{"formula": "Zn3BN3", "sg": "P63/m, hexagonal", "xc": "DFT-r2SCAN", "shear modulus G [GPa]": 32, "elastic modulus (E) [GPa]": 89}
{"formula": "CrBe11Se12", "sg": "Fdd2, orthorhombic", "case": "(101) surface", "xc": "DFT-r2SCAN", "remark": "perhaps lowered by a distortion", "specific surface energy [J m-2]": 0.14}
{"formula": "AuCa2N", "sg": "Cmcm, orthorhombic", "xc": "DFT-r2SCAN", "formation enthalpy [eV atom⁻¹]": -0.93}
{"formula": "LiSnN", "sg": "P63mc", "xc": "r2SCAN+rVV10", "formation enthalpy [eV atom⁻¹]": -0.30}
{"formula": "LiAg3O4", "sg": "P2/m", "case": "(001) surface, slab: large", "xc": "RPBE", "remark": "relaxed again into space group Pmmm, with a volume 11% larger than its try's", "ΔE_O (RPBE) [eV]": 3.11, "ΔE_Cl (RPBE) [eV]": -0.08, "RPBE adsorption energy difference E_ads(O) − E_ads(Cl) [eV]": 3.19}
{"formula": "(C16H17ONSe)(C16H17O2N)", "sg": "P1", "xc": "G0W0 from r2SCAN (with r2SCAN's spin-orbit coupling added)", "calculated minimum direct band gap (G0W0+SOC) [eV]": 4.68, "calculated G0W0+SOC direct–fundamental gap difference [eV]": 0.00}
{"formula": "Ag2SiS3", "sg": "P21/c, monoclinic", "xc": "DFT-HSE06", "total magnetic moment per atom [μB per atom]": 0.00}
{"formula": "Fe2Cr3O12", "sg": "P21/c", "case": "(001) surface", "xc": "r2SCAN+U+rVV10", "specific surface energy [J m-2]": 0.46}
{"formula": "Pb2GeO6", "sg": "P321, trigonal", "xc": "DFT-HSE06", "calculated lowest direct bandgap [eV]": 0.77}
{"formula": "Zr3AlN2", "sg": "P63/mmc, hexagonal", "case": "(10-12) surface", "xc": "DFT-r2SCAN", "specific surface energy [J m-2]": 1.87}
{"formula": "AlCu2Si2As3Se2", "sg": "Imm2, orthorhombic", "xc": "DFT-HSE06", "total magnetic moment per atom [μB per atom]": 0.00}
{"formula": "In2S", "sg": "R-3m", "xc": "r2SCAN+rVV10", "atomic volume [Å3/atom]": 24.6}